Computed values

When diffusion of the pair of substitutional Si and a vacancy on Ni sites along the Σ5 (310)[001] symmetric tilt grain boundary in CsCl-type NiAl is calculated with DFT-r2SCAN (remark: not checked against measurements; a lower path may exist), the migration barrier (along [001]) is 0.99 eV.
When the gas-phase ion-pair formation e⁻ + Si(SiMe3)Cl3 → SiCl3⁻ + SiMe3⁺ + e⁻ is calculated with CCSD(T)//ωB97X-D3(BJ) (remark: not checked against measurements), the thermochemical threshold energy at 0 K is 6.96 eV.
We ran r2SCAN ΔSCF on r2SCAN+rVV10 geometries on an O atom (in CHO2; bonded to C, and to Ga of the surface; one of 2 alike) of the adsorbed product of the step OH* + HCOOH → O2CH* + H2O on hydroxylated β-Ga2O3(010), with 5.8 terminal OH and 5.8 bridging OH per nm² (coverage 0.73 per nm²) (remark: not checked against measurements; the product may have lower forms) and found that its core-level O 1s binding-energy shift (relative to O bonded to C in gaseous HCOOH) is -1.57 eV, its initial-state part of the O 1s shift (relative to O bonded to C in gaseous HCOOH) is 0.32 eV and its final-state (screening) part of the O 1s shift (relative to O bonded to C in gaseous HCOOH) is -1.89 eV.
When Nb_6 supported on CH3-passivated Si(111), every top-layer Si atom capped by a single CH3 (lowest form found, unreacted with the surface) is calculated with rev-vdW-DF2 (remark: the same calculation in r2SCAN+rVV10 missed its lab check; may include a change of the surface itself; rests on an intact structure that is metastable against reacting with the surface), the energy per atom relative to the bulk metal is 2.79 eV, the energy to split into adsorbed clusters of 4 and 2 atoms is 5.62 eV and the energy to split into adsorbed clusters of 3 and 3 atoms is 6.28 eV.
When an O atom (bonded to 1 In and 2 Ga; 2.55 Å from the defect) at an O vacancy with one H 3.6 Å away (charge -1; as H on metal; the missing O was bonded to 2 In and 1 Zn; the metals nearest to the vacant site are Zn at 1.4 Å, Ga at 1.5 Å, In at 2.4 Å, Zn at 2.9 Å and Zn at 3.5 Å) in amorphous InGaZnO4 generated with a cooling rate of 3 K/ps is calculated with DFT-r2SCAN (remark: not checked against measurements; a learned potential made the glass; metals trap two of the electrons, and in HSE06 such forms are almost never as stable as charge +1; without the cell's charged background, about 0.2 eV higher per unit of positive charge; with the core hole its sign may differ), the initial-state O 1s binding-energy shift (relative to its element's mean in the defect-free film) is -0.18 eV and the initial-state O 1s binding-energy shift (relative to the same atom without the defect) is 0.09 eV.
When the reaction AlH3(N(CH3)3)* → AlH2(N(CH3)3)* + H* on Mo(110) precovered with 2.9 (CH3)3CN per nm² (1.75 nm² cell) is calculated with rev-vdW-DF2 (remark: this method missed its lab check on clean surfaces' barriers; the clean surface's cell may differ in width), the energy of the transition state less that on the clean surface, both relative to the gas is 0.99 eV.
We ran DFT-r2SCAN on vacancy-mediated Be diffusion in AlNTi2 [P6_3/mmc] (on Al's site, paired with a vacancy of Al) and found that its magnetic moment of Be (at the transition state) is 0 μB, its relaxation volume (at the transition state) is -0.9 Å³, its shortest Be-Ti distance (at the transition state) is 2.76 Å and its shortest Be-Al distance (at the transition state) is 2.84 Å.
We ran HSE06-D3(BJ)//r2SCAN+rVV10 on a neutral In atom on Si's site in H-covered Si(001)-2×1 (2.36 nm² cell) (remark: r2SCAN+rVV10 missed its lab check; its electronic state is in doubt) and found that its segregation energy from the ninth atomic layer to the top atomic layer (negative if favourable) is -0.24 eV, its segregation energy from the ninth atomic layer to the second atomic layer (negative if favourable) is -0.20 eV, its segregation energy from the ninth atomic layer to the third atomic layer (between the dimer rows) (negative if favourable) is -0.36 eV, its segregation energy from the ninth atomic layer to the third atomic layer (under a dimer row) (negative if favourable) is 0.23 eV, its segregation energy from the ninth atomic layer to the fourth atomic layer (between the dimer rows) (negative if favourable) is -0.16 eV and its segregation energy from the ninth atomic layer to the fourth atomic layer (under a dimer row) (negative if favourable) is 0.25 eV.
We ran DFT-r2SCAN on C incorporated on the N sublattice adjacent to Zn incorporated on the Al sublattice in AlN (charge 0) (remark: such values missed their lab check; the ground state's spin is unsure) and found that its initial-state N 1s binding-energy shift from the perfect crystal (mean over 3 atoms 2.5 Å from the defect's centre) is 0.09 eV, its initial-state N 1s binding-energy shift from the perfect crystal (mean over 3 atoms 3.9 Å from the defect's centre) is 0.24 eV and its initial-state N 1s binding-energy shift from the perfect crystal (one atom 4.0 Å from the defect's centre) is 0.16 eV.
When an O atom (in C4H10O2P; bonded to H and P, and to W of the surface) of reacted BuPO3H2 (split into C4H10O2P (on W) and OH (on W)) on bare W(110) (coverage 0.67 per nm²) is calculated with r2SCAN ΔSCF on r2SCAN+rVV10 geometries (remark: its lab check passed, but had no case like this; other products may be lower), the core-level O 1s binding energy (from the Fermi level, calibrated to one measured line) is 533.05 eV.
When gaseous AgCl(CNMe) (name: chloro(methyl isocyanide)silver) is calculated with G0W0@ωB97X-D3(BJ)//ωB97X-D3(BJ) (remark: not checked against measurements), the binding energy of occupied level 7 (counted from the highest, with levels of like energy grouped) is 16.0 eV, the binding energy of occupied level 8 (counted from the highest, with levels of like energy grouped) is 17.9 eV, the binding energy of occupied level 9 (counted from the highest, with levels of like energy grouped) is 19.9 eV, the binding energy of occupied level 10 (counted from the highest, with levels of like energy grouped) is 22.2 eV, the binding energy of occupied level 11 (counted from the highest, with levels of like energy grouped) is 26.4 eV and the binding energy of occupied level 12 (counted from the highest, with levels of like energy grouped) is 31.6 eV.
When a stack of two identically oriented BN monolayers gliding from the Ab Bc to the Ab Ca arrangement (at -4% biaxial strain, sites lettered from the bottom, anions in capitals) is calculated with rev-vdW-DF2 (remark: not checked against measurements), the peak interlayer shear stress is 250 MPa.
We ran HSE06 on r2SCAN geometries on AlAs (F-43m) with Se on 1.56% of the As sites (3.4×10²⁰ cm⁻³) (periodic array of neutral dopants, at the undoped r2SCAN lattice, no spin-orbit coupling) (remark: not checked against measurements) and found that its dopant scattering potential for electrons (rms matrix element times cell volume, between states 1.11 Å⁻¹ apart and 0.00 eV from the band edge) is 82 eV Å³.
When Si-terminated HfSi(210) (lattice constants b < c < a) with adsorbed SiH3OCH3 is calculated with optB88-vdW//rev-vdW-DF2 (remark: the same calculation in rev-vdW-DF2 missed its lab check), the adsorption energy (negative if bound) is -1.64 eV and the formation energy (against CH4(g), H2O(g), SiH4(g) and H2(g)) is -1.23 eV.
We ran DFT-r2SCAN on a Zn atom (neighbours O at 1.93, 1.95 and 1.98 Å; H at 1.87 Å; nearest metal Zn at 2.91 Å; 1.87 Å from the defect) at interstitial H (charge -1; as H on metal; nearest metals Zn at 1.9 Å, In at 1.9 Å, Zn at 1.9 Å, Zn at 3.2 Å and Zn at 3.2 Å) in In-Zn-O in the amorphous phase (In:Zn at. ratio 1:2) (remark: such values missed their lab check; a learned potential made the glass; usually not the lowest form at this charge; includes a lasting rearrangement of the glass) and found that its quadrupole coupling C_Q of ⁶⁷Zn is 25.2 MHz and its field-gradient asymmetry η is 0.36.
When an ordered monolayer of the silanetriol C10H7F17O3Si (O-H* + R-Si(OH)3 → O-Si(OH)2R* + H2O, R = 1H,1H,2H,2H-perfluorodecyl) on hexagonal 4H-SiC(0001) with one OH per top-layer Si is calculated with optB88-vdW on rev-vdW-DF2 geometries (remark: not checked against measurements; on the hexagonally stacked one of this polytype's two terraces; the silanes aren't cross-linked; a small difference, which magnifies errors; at one density or more, the reference surface relaxed to a lower form), the reaction energy per added molecule (on going from 2.44 to 3.05 per nm², negative if favourable) is -0.8 eV and the reaction energy per added molecule (on going from 3.05 to 3.49 per nm², negative if favourable) is -1.4 eV.